First-principles data

MACE-MPA-0 (machine-learned potential) run on CdHg4SeTe4 in No. 44, (001) plane strained biaxially by -3% finished: strain energy = 7.616 meV atom⁻¹, mean in-plane stress (negative in compression) = -1.147 GPa
TM run on In2Ga3AlAs6 in No. 21, (001) plane strained biaxially by +3% finished: average volume per atom = 25 Å³ per atom
HSE06 run on CdHg2Te3 in No. 164 finished: computed VBM–CBM gap = 0.0 eV
DD-PBE0 run on indium β-alumina (InAl11O17), (10-10) plane strained biaxially by +1% finished: computed direct gap Eg,dir = 6.074 eV
PET-OMat-S+D3(BJ) (machine-learned potential) run on NbSeSH in No. 160, uniaxially strained by -4.5% along [11-20] finished: strain energy = 22.22 meV atom⁻¹, axial stress under uniaxial loading (tensile positive) = -10.62 GPa
r2SCAN run on caesium nickel fluoride (CsNiF3) in No. 221 (remark: not the ground state) finished: magnetization M = 0.4 μB/atom; vs measured: CsNiF3 (phase not stated): saturation moment per atom = 0.12 μB (4.2 K, not the form ordering near 2.7 K)
PBEsol run on MgAgAlSe3 in No. 8, uniaxially strained by -1% along [010] finished: me* = 0.14 m_e
r2SCAN-L run on Sc2Hf5ZrN8 in No. 139, (110) plane strained biaxially by -3%, remaining dimensions unchanged finished: average DOS within approximately ±0.4 eV of the Fermi level = 0.272 states/eV per atom
PBEsol run on Fe4PtPdNi2 in No. 65, external pressure of 2.5 GPa (remark: doubtful) finished: magnetocrystalline anisotropy energy E_MCA (positive favors an easy axis) = -0.078 meV atom⁻¹, E_MCA/V (easy axis positive) = -1.050 MJ/m³
GAM run on K2UO4 in Cmmm finished: static k value = 10
PET-OMat-S (machine-learned potential) run on NbCo7 in No. 225 (remark: without LO-TO splitting) finished: ω_max(Γ) = 268 1/cm
PBEsol run on Pb2Ti4O9F2 in C2/m, -1% biaxial strain in the (010) plane finished: average volume per atom = 12 Å³ per atom
SevenNet-l3i5 (machine-learned potential) run on Ni3AuCu2Sn2 in No. 38 (remark: without LO-TO splitting) finished: ω_max(Γ) = 219 1/cm
TM run on PtTeSe in No. 164 finished: computed VBM–CBM gap = 0.0 eV
HSE12 run on SnHg2ZnTe4 in No. 115 finished: computed VBM–CBM gap = 0.6 eV
PBEsol run on Ru3Cu2 in No. 166 finished: average DOS within approximately ±0.2 eV of the Fermi level = 1.190 states/eV per atom, G_Hill = 107.7 GPa, E_Hill = 282.4 GPa, elastic stiffness coefficient c11 = 447.1 GPa, elastic stiffness coefficient c12 = 209.3 GPa, elastic stiffness coefficient c13 = 133.6 GPa
LDA run on Ti2CrIr2NiGa2 in P-4m2 finished: average volume per atom = 13 Å³ per atom
PBEsol run on InGa2B2Bi5 in No. 160 finished: computed VBM–CBM gap = 0.0 eV
PBEsol run on HfZr5S6 in No. 189 finished: average volume per atom = 19 Å³ per atom
PBEsol run on PdCoIn4 in No. 123 finished: lowest zone-centre optic mode frequency (negative when imaginary) = 83.20 1/cm
PBEsol run on Er2SbSe in No. 166, at the lattice parameters of Sc2SbSe finished: average DOS within approximately ±0.2 eV of the Fermi level = 3.130 states/eV per atom, average vF = 0.585 10⁵ m/s, spin polarization P close to the Fermi level = -94.60 %, largest local magnetic moment (spin contribution) = 2.531 μ_B
HSE06 run on sodium metaniobate (NaNbO3) in No. 99, sheared by +5.4% between the [001] and [110] axes (remark: doubtful) finished: harmonic mean of the directional hole effective masses = 1.486 m_e
r2SCAN+rVV10 run on molybdic anhydride (MoO3) in No. 63, (100) plane strained biaxially by +0.8% finished: lattice parameter a = 3.745 Å, b = 14.07 Å, lattice constant c = 3.763 Å, crystal density = 4.822 g/cm^3, average nearest-neighbor distance = 1.795 Å, d_min(O–first shell) = 1.669 Å; vs measured: unstrained MoO3 (molybdite, orthorhombic, Pnma): density = 4.692 g/cm³ (294 K)
MACE-MPA-0 (machine-learned potential) run on YScZr6Cu4 in Pmm2 finished: energy relative to the I4mm ordering = -0.070 meV atom⁻¹